{"compound": "Co2Te3O8", "space_group": "C2/c, monoclinic", "method": "r²SCAN+U shifted to the HSE06 gap", "principal refractive index at 589 nm (34° from a)": 2.05, "refractive index along the b axis at 589 nm": 2.07, "index of refraction at 589 nm for light polarized 26° from the c-axis": 2.19}
{"compound": "ordered GaTeBr0.5Cl0.5", "space_group": "Cm, monoclinic", "method": "r²SCAN+rVV10 shifted to the HSE06 gap", "index of refraction at 589 nm for light polarized 41° from the c-axis": 2.36, "principal refractive index at 589 nm (44° from a)": 2.49, "refractive index along the b axis at 589 nm": 2.79}
{"compound": "K2TlInSe4", "space_group": "I-4, tetragonal", "method": "r²SCAN+rVV10 shifted to the HSE06 gap", "refractive index perpendicular to the c axis at 589 nm": 2.79, "index of refraction along c at a wavelength of 589 nm": 2.55}
{"compound": "Cs2Rb2V2O7", "space_group": "C2/m, monoclinic", "method": "r²SCAN shifted to the HSE06 gap", "index of refraction at 589 nm for light polarized 37° from the c-axis": 1.74, "refractive index along the b axis at 589 nm": 1.83, "principal refractive index at 589 nm (24° from a)": 1.84}
{"compound": "ordered Ba0.5Sr0.5Se0.5S0.5", "space_group": "R3m, rhombohedral", "method": "r²SCAN+rVV10 shifted to the HSE06 gap", "refractive index perpendicular to the c axis at 589 nm": 2.24, "index of refraction along c at a wavelength of 589 nm": 2.25}
{"compound": "Sr6N3Cl2F", "space_group": "P-3m1, trigonal", "method": "r²SCAN shifted to the HSE06 gap", "refractive index perpendicular to the c axis at 589 nm": 2.16, "index of refraction along c at a wavelength of 589 nm": 2.17}
{"compound": "C21H28N2O6", "space_group": "P1, triclinic", "method": "r²SCAN+rVV10 shifted to the HSE06 gap", "principal refractive index at 589 nm (50° from a)": 1.61, "refractive index for 589 nm light polarised at an angle of 36° to the b-axis": 1.71, "index of refraction at 589 nm for light polarized 33° from the c-axis": 1.93}
{"compound": "C4H5CdN2O4P", "space_group": "P21/c, monoclinic", "method": "r²SCAN+rVV10 shifted to the HSE06 gap", "index of refraction along c at a wavelength of 589 nm": 1.68, "refractive index along the b axis at 589 nm": 1.75, "refractive index n_a at 589 nm": 1.82}
{"compound": "Rb2MgTe2", "space_group": "Ibam, orthorhombic", "method": "r²SCAN+rVV10 shifted to the HSE06 gap", "refractive index n_a at 589 nm": 2.15, "refractive index along the b axis at 589 nm": 2.15, "index of refraction along c at a wavelength of 589 nm": 2.20}
{"compound": "ordered Ta0.5Nb0.5O2", "space_group": "I41md, tetragonal", "method": "r²SCAN shifted to the HSE06 gap", "refractive index perpendicular to the c axis at 589 nm": 2.68, "index of refraction along c at a wavelength of 589 nm": 3.77}
{"compound": "CuGa2Se3I", "space_group": "Cm", "method": "r²SCAN+rVV10 shifted to the HSE06 gap", "refractive index along the b axis at 589 nm": 2.89, "principal refractive index at 589 nm (12° from a)": 2.98, "index of refraction at 589 nm for light polarized 22° from the c-axis": 3.05}
{"compound": "CsInSnCl6", "space_group": "P312, trigonal", "method": "r²SCAN+rVV10 shifted to the HSE06 gap", "refractive index perpendicular to the c axis at 589 nm": 1.81, "index of refraction along c at a wavelength of 589 nm": 1.78}
{"compound": "TaC2H6TeCl5", "space_group": "Cmc21, orthorhombic", "method": "r²SCAN+rVV10 shifted to the HSE06 gap", "refractive index n_a at 589 nm": 2.13, "refractive index along the b axis at 589 nm": 2.07, "index of refraction along c at a wavelength of 589 nm": 2.07}
{"compound": "RbUO3F", "space_group": "P21/m, monoclinic", "method": "r²SCAN shifted to the HSE06 gap", "index of refraction at 589 nm for light polarized 58° from the c-axis": 1.89, "refractive index along the b axis at 589 nm": 1.92, "principal refractive index at 589 nm (21° from a)": 1.96}
{"compound": "Cs2N2Te", "space_group": "R-3m, rhombohedral", "method": "r²SCAN+rVV10 shifted to the HSE06 gap", "refractive index perpendicular to the c axis at 589 nm": 2.43, "index of refraction along c at a wavelength of 589 nm": 2.35}
{"compound": "Ca5Ge2As6", "space_group": "Pbam, orthorhombic", "method": "r²SCAN shifted to the HSE06 gap", "refractive index n_a at 589 nm": 3.68, "refractive index along the b axis at 589 nm": 3.57, "index of refraction along c at a wavelength of 589 nm": 3.53}
{"compound": "Na4ThMo4O16", "space_group": "I41/a", "method": "r²SCAN shifted to the HSE06 gap", "refractive index perpendicular to the c axis at 589 nm": 1.93, "index of refraction along c at a wavelength of 589 nm": 1.92}
{"compound": "Mn3Sn2V(PO4)6", "space_group": "R3, rhombohedral", "method": "r²SCAN+U shifted to the HSE06 gap", "refractive index perpendicular to the c axis at 589 nm": 2.08, "index of refraction along c at a wavelength of 589 nm": 2.06}
{"compound": "Zn3ScAlO6", "space_group": "R3m, rhombohedral", "method": "r²SCAN shifted to the HSE06 gap", "refractive index perpendicular to the c axis at 589 nm": 1.91, "index of refraction along c at a wavelength of 589 nm": 1.89}
{"compound": "C5H3NO3S", "space_group": "Pna21, orthorhombic", "method": "r²SCAN+rVV10 shifted to the HSE06 gap", "refractive index n_a at 589 nm": 2.00, "refractive index along the b axis at 589 nm": 2.24, "index of refraction along c at a wavelength of 589 nm": 1.73}
{"compound": "La3CrTi3O12", "space_group": "P1, triclinic", "method": "r²SCAN+U shifted to the HSE06 gap", "refractive index at 589 nm nearly normal to the ac plane": 2.31, "index of refraction at 589 nm for light polarized 15° from the c-axis": 2.33, "principal refractive index at 589 nm (16° from a)": 2.33}
{"compound": "iron chlorine boracite", "space_group": "R3c, rhombohedral", "method": "r²SCAN+U shifted to the HSE06 gap", "refractive index perpendicular to the c axis at 589 nm": 1.77, "index of refraction along c at a wavelength of 589 nm": 1.74, "experimental value": "refractive index 1.755 (congolite, at 589 nm, in the basal plane), refractive index 1.731 (congolite, at 589 nm, along c)"}
{"compound": "FrFeTe2", "space_group": "Immm, orthorhombic", "method": "r²SCAN+rVV10 shifted to the HSE06 gap", "refractive index n_a at 589 nm": 4.34, "refractive index along the b axis at 589 nm": 3.14, "index of refraction along c at a wavelength of 589 nm": 3.24}
{"compound": "CaMg14FeO16", "space_group": "Pmmm, orthorhombic", "method": "r²SCAN+U shifted to the HSE06 gap", "refractive index n_a at 589 nm": 1.79, "refractive index along the b axis at 589 nm": 1.78, "index of refraction along c at a wavelength of 589 nm": 1.77}